aqueous Zn-Se scission with H3PO4 as the etching species (Zn(OH)(H2O)2-SeH cluster for ZnSe), plus 3 explicit H2O, etchant conc. 1 M, route beginning with attachment of the incoming group to the metal by LC-ωPBE-D3(BJ)/SMD//B3LYP-D4 (remark: this method missed its lab check; the metal has fewer neighbors than in many solids, so may react far more easily than its film; the metal may hold too few waters; ωB97M-V's barriers on metals are below measured ones) → Gibbs energy barrier at 25 °C (largest rise from the reactants or any minimum reached first) 55.0 kJ/mol, log10 of the Eyring rate per bond in s⁻¹ (25 °C, 1 mol/L of etchant) 3.2
the aqueous cleavage of the Ge-Si bond of Ge(OH)3-SiH3 (a cluster model of SiGe) by F⁻ with NH4⁺, 3 further explicit waters, etchant at 1 mol/L, its parts already together, associative path by ωB97M-V/SMD//B3LYP-D4 (remark: this method missed its lab check; ωB97M-V's barriers for Ge and SiGe are far above those from measured etch rates) → Gibbs energy barrier at 25 °C (largest rise from the reactants or any minimum reached first) 149.0 kJ/mol, log10 of the Eyring rate per bond in s⁻¹ (25 °C, 1 mol/L of preassociated etchant) -13.3
aqueous cleavage of the Sn-O bond of Sn(CH3)2(OH)-OSn(OH)2CH3 (a cluster model of a tin-oxo resist) by H2O2 (keeping its O-O bond), plus 3 explicit H2O, etchant conc. 1 M, route beginning with attachment of the incoming group to the metal by ωB97M-V/SMD//B3LYP-D4 (remark: this method missed its lab check; rough, as its top isn't a saddle; the metal has fewer neighbors than in many solids, so may react far more easily than its film; the metal may hold too few waters; ωB97M-V's barriers on metals are below measured ones; forms with a further bridge, which can be much lower, were left out) → Gibbs energy barrier at 25 °C (largest rise from the reactants or any minimum reached first) 22.0 kJ/mol, log10 of the Eyring rate per bond in s⁻¹ (25 °C, 1 mol/L of etchant) 8.9
Ge-Ge scission by HF2⁻(aq) (Ge model cluster: GeH2(GeH3)-GeH3), direct reaction in 1 M etchant without forming an adduct, 4 extra explicit solvent waters by ωB97M-V/C-PCM//B3LYP-D4 (remark: this method missed its lab check; rough, as its top isn't a saddle; ωB97M-V's barriers for Ge and SiGe are far above those from measured etch rates) → Gibbs energy barrier at 25 °C (largest rise from the reactants or any minimum reached first) 144.0 kJ/mol, log10 of the Eyring rate per bond in s⁻¹ (25 °C, 1 mol/L of etchant) -12.4
aqueous oxidation of the Si-Sb bond of Si(OH)3-SbH2 (a cluster model of antimony-doped silicon) by peracetic acid, extra explicit H2O: 3, etchant: 1 mol/L, path: alternative to lowest found, mechanism: multistep oxidation by LC-ωPBE-D3(BJ)/SMD//B3LYP-D4 (remark: this method missed its lab check) → Gibbs energy barrier at 25 °C (largest rise from the reactants or any minimum reached first) 89.5 kJ/mol
the aqueous cleavage of the In-Sb bond of InCl2(H2O)-SbH2 (a cluster model of InSb) by HBr, 3 further explicit waters, etchant at 1 mol/L, its parts already together, an alternative to the lowest path found, a path on which the metal first binds the new group by ωB97M-V/SMD//B3LYP-D4 (remark: this method missed its lab check; the metal has fewer neighbors than in many solids, so may react far more easily than its film; the metal may hold too few waters; ωB97M-V's barriers on metals are below measured ones) → Gibbs energy barrier at 25 °C (largest rise from the reactants or any minimum reached first) 87.3 kJ/mol
aqueous oxidation of the Si-Si bond of SiH2-SiH2 in the ring SiH2(SiH2)3 (a cluster model of amorphous silicon) by HO2⁻, extra explicit H2O: 3, etchant: 1 mol/L, path: alternative to lowest found, mechanism: multistep oxidation by DLPNO-CCSD(T)/CBS//B3LYP-D4 plus ωB97M-V/SMD solvation (remark: this method missed its lab check) → Gibbs energy barrier at 25 °C (largest rise from the reactants or any minimum reached first) 33.5 kJ/mol
aqueous cleavage of the Si-N bond of SiCl(OH)2-NHSiH3 (a cluster model of nitride with leftover Cl) by HF2⁻ with NH4⁺, microsolvated by 3 additional H2O, c(preassociated etchant) = 1 mol/L, associative path by LC-ωPBE-D3(BJ)/SMD//B3LYP-D4 (remark: this method missed its lab check; ωB97M-V's Si-N barriers are far below those from measured etch rates) → Gibbs energy barrier at 25 °C (largest rise from the reactants or any minimum reached first) 47.3 kJ/mol, log10 of the Eyring rate per bond in s⁻¹ (25 °C, 1 mol/L of preassociated etchant) 4.5
the aqueous oxidation of the Si-Sn bond of SiF3-SnH3 (a cluster model of SiGeSn) by HO2⁻, 3 further explicit waters, etchant at 1 mol/L, a third alternative to the lowest path found, multistep oxidation by LC-ωPBE-D3(BJ)/SMD//B3LYP-D4 (remark: this method missed its lab check; rough, as a constrained structure stands in for a saddle) → Gibbs energy barrier at 25 °C (largest rise from the reactants or any minimum reached first) 62.6 kJ/mol
the aqueous cleavage of the Si-N bond of Si(OSi(OH)3)(OH)2-NHSiH3 (a cluster model of nitride with silica on it) by HF with HCl, 3 further explicit waters, etchant at 1 mol/L, its parts already together, associative path by PBE0-D3(BJ)/SMD//B3LYP-D4 (remark: this method missed its lab check; ωB97M-V's Si-N barriers are far below those from measured etch rates) → Gibbs energy barrier at 25 °C (largest rise from the reactants or any minimum reached first) 24.3 kJ/mol, log10 of the Eyring rate per bond in s⁻¹ (25 °C, 1 mol/L of preassociated etchant) 8.5
the aqueous cleavage of the Si-N bond of SiF3-N(SiH3)2 (a cluster model of silicon nitride) by acid hydrolysis with H3O⁺, 1 further explicit water, etchant at 1 mol/L, an alternative to the lowest path found, associative path by DLPNO-CCSD(T)/CBS//B3LYP-D4 plus ωB97M-V/SMD solvation (remark: this method missed its lab check; with so few waters the barrier may be far off; ωB97M-V's Si-N barriers are far below those from measured etch rates) → Gibbs energy barrier at 25 °C (largest rise from the reactants or any minimum reached first) 91.5 kJ/mol
B–O bond cleavage in B(OH)2-OSi(OH)3 (a borosilicate glass cluster model) by H3PO4 in aqueous solution, 4 additional explicit water molecules, 1 M etchant, associative mechanism by PBE0-D3(BJ)/SMD//B3LYP-D4 (remark: this method missed its lab check) → Gibbs energy barrier at 25 °C (largest rise from the reactants or any minimum reached first) 51.6 kJ/mol, log10 of the Eyring rate per bond in s⁻¹ (25 °C, 1 mol/L of etchant) 3.7